Li<sub>2</sub>CrOF<sub>5</sub> (Cm, monoclinic) | r2SCAN | mean distance between the Cr site and its first-shell neighbors 1.537 Å